4H-SiC (P63mc, No. 186), Be-for-Si substitution paired with a vanadium-for-Si substitution, most stable configuration of each charge state by HSE06 (remark: not checked against measurements) => CTL (0/-1) referenced to the valence band edge, cell volume changed hydrostatically by -1.5% 0.622 eV, CTL (0/-1) referenced to the valence band edge, cell volume changed hydrostatically by +1.5% 0.644 eV, thermodynamic transition level ε(0/-1) relative to the valence band maximum under -2% biaxial strain in the (001) plane 0.592 eV, thermodynamic transition level ε(0/-1) relative to the valence band maximum under +2% biaxial strain in the (001) plane 0.553 eV, defect level E(0/-1) − Ev in the most stable orientation, uniaxially stressed along [100] to -1% strain 0.577 eV, defect level E(0/-1) − Ev in the most stable orientation, uniaxially stressed along [100] to +1% strain 0.585 eV
diamond-cubic Ge, S on a lattice site paired with an O interstitial defect (S(Ge)–O(i)), most stable configuration of each charge state by HSE06 => CTL (+2/+1) referenced to the valence band edge, cell volume changed hydrostatically by -1.5% 0.236 eV, CTL (+2/+1) referenced to the valence band edge, cell volume changed hydrostatically by +1.5% 0.214 eV, charge transition level ε(+2/+1) relative to the VBM at -2% biaxial strain in the (001) plane, most favorable defect orientation 0.125 eV, defect level E(+2/+1) − Ev in the most stable orientation, uniaxially stressed along [110] to -1% strain 0.130 eV, defect level E(+2/+1) − Ev in the most stable orientation, uniaxially stressed along [110] to +1% strain 0.130 eV